Calculated properties

(11-20)-oriented rhombohedral LaCuO$_3$ surface, film 11.0 angstroms in thickness by DFT-r2SCAN (remark: doubtful: it includes the strain energy of another functional's geometry) => surface energy 1.08 J/m2
(111)-oriented body-centered cubic niobium surface, film 13.2 angstroms in thickness by PET-MAD-S 1.6 (machine-learned potential) => surface energy 2.57 J/m2 [experiment: Nb (Im-3m): mean surface energy 2.21 J/m² (at melting point, in vacuum, zero creep)]
(010)-oriented orthorhombic YSc$_2$N$_3$ surface [Immm], film 4.6 angstroms in thickness by DFT-PBEsol => surface energy 1.14 J/m2
(100)-oriented tetragonal WGeSi surface [I4mm], film 8.2 angstroms in thickness by DFT-PBE => surface energy 2.20 J/m2
(001)-oriented cubic GaHg surface [P2$_1$3], film 5.7 angstroms in thickness by DFT-PBE => surface energy 0.16 J/m2
(001)-oriented anatase-type zirconia surface [I4$_1$/amd], film 10.7 angstroms in thickness by SCAN (remark: doubtful: it includes the strain energy of another functional's geometry) => surface energy 1.30 J/m2 [experiment: ZrO2 (amorphous): mean surface energy 0.5 J/m² (surface in air, drop solution calorimetry)]
(001)-oriented monoclinic ordered NiGe$_{0.5}$Si$_{0.5}$ surface [P2$_1$], film 9.4 angstroms in thickness by PET-OMat-S (machine-learned potential) => surface energy 0.74 J/m2
(010)-oriented monoclinic Sc$_2$TiSiO$_7$ surface [Cm], film 8.6 angstroms in thickness by SevenNet-l3i5 (machine-learned potential) => surface energy 1.18 J/m2
K5Ca2Bi3 [I4/mmm], (100) surface, 8.5 Å film by PET-OMAD-S (machine-learned potential) => surface energy 0.32 J/m2
(001)-oriented rutile vanadium dioxide surface [P4$_2$/mnm], film 8.2 angstroms in thickness by PET-MAD-S 1.6 (machine-learned potential) => surface energy 1.19 J/m2
(110)-oriented tetragonal YScN$_2$ surface [P4/mmm], film 4.7 angstroms in thickness by DFT-PBEsol (remark: doubtful: it includes the strain energy of another functional's geometry) => surface energy 1.07 J/m2
(110)-oriented tetragonal ordered W$_{0.5}$Mo$_{0.5}$ surface [P4/mmm], film 6.7 angstroms in thickness by DFT-PBE => surface energy 3.12 J/m2
(110)-oriented tetragonal niobium phosphide surface [I4$_1$md], film 7.0 angstroms in thickness by DFT-PBEsol (remark: doubtful: it includes the strain energy of another functional's geometry) => surface energy 2.51 J/m2
(110)-oriented tetragonal CrFeNiCu surface [P4mm], film 3.4 angstroms in thickness by PET-OMat-S (machine-learned potential) => surface energy 2.21 J/m2
(001)-oriented tetragonal IrPt$_4$ surface [I4/m], film 5.9 angstroms in thickness by MACE-MPA-0 (machine-learned potential) => surface energy 2.03 J/m2
(010)-oriented orthorhombic HfZr$_2$CN$_2$ surface [Immm], film 6.9 angstroms in thickness by DFT-PBE => surface energy 1.47 J/m2